Calculated properties

1. (101) surface of α-cristobalite SiO₂ with 4.9 Q³ silanols/nm², band of the Si-O stretch of OH bonded to Si (mixed with the bend of OH bonded to Si; motion of the slab's own bonds; 4 modes per cell) at the reacting site before the step O-H* + SiH2I2 → O-SiH2I* + HI, lateral cell size 1.6 nm²: rev-vdW-DF2 average bond length for the stretching mode 1.644 Å
2. β-Si₃N₄(0001) with 6.0 NH₂/nm² and 6.0 NH/nm², band of the antisymmetric N-H stretch of NH2 bonded to Hf and Si (mixed with the N-H stretch of weakly hydrogen-bonded NH bonded to two Si; one mode per cell) at the reacting site after the step N-H* + Hf(NMe2)4 → N-Hf(NMe2)3* + HNMe2, lateral cell size 1.5 nm²: r²SCAN+rVV10 (remark: the product may have lower forms) average bond length for the stretching mode 1.016 Å, interatomic force constant along the bond axis, from the Cartesian Hessian 39.9 eV/Å², relative contribution of the named vibration to the band 75 %
3. Si(100)-(2×1):H,OH (one of each per dimer, OH at the same end of every dimer in a row), band of the antisymmetric C-H stretch of CH3 bonded to Si (6 modes per cell) at the reacting site after the step O-H* + SiMe3(NMe2) → O-SiMe3* + HNMe2, lateral cell size 1.2 nm²: DFT-PBEsol (remark: the product may have lower forms) average bond length for the stretching mode 1.104 Å
4. H-covered Ge(001)-2×1, with its top layer of Si, band of the Si-H stretch of SiH2 bonded to two Ge (4 modes per cell) at the reacting site before the step H* + H* → H2(g) (with both atoms from the first of two neighbouring top atoms that aren't dimerised (SiH-H and SiH-H); each site atom also has an outer H), lateral cell size 2.6 nm²: rev-vdW-DF2 average bond length for the stretching mode 1.502 Å
5. hydroxylated α-Al₂O₃(0001) (15.3 bridging OH/nm²), band of the O-H stretch of OH bonded to two Al (the lower in wavenumber of 2 such; 4 modes per cell) at the reacting site before the step O-H* + MoOCl4 → O-MoOCl3* + HCl, lateral cell size 1.4 nm²: r²SCAN+rVV10 average bond length for the stretching mode 0.961 Å, interatomic force constant along the bond axis, from the Cartesian Hessian 49.2 eV/Å²
6. hydroxylated (0001) surface of wurtzite ZnO with 5.6 bridging OH groups per nm², band of the Si-O stretch of O bonded to Si and two Zn (one mode per cell) at the reacting site after the step O-H* + SiMe3(NMe2) → O-SiMe3* + HNMe2, lateral cell size 1.1 nm²: r²SCAN+rVV10 (remark: the slab has an unscreened polarization field; the product may have lower forms) average bond length for the stretching mode 1.630 Å, interatomic force constant along the bond axis, from the Cartesian Hessian 26.3 eV/Å², relative contribution of the named vibration to the band 69 %